Calculated properties

Task: estimate the HSE06 hybrid DFT result for a (110) surface slab of TiNiGe (about 8 Å thick, orientation given in the ordered crystal's axes, with silicon in place of the outermost germanium).
Answer: CBM depth below vacuum 3.7 eV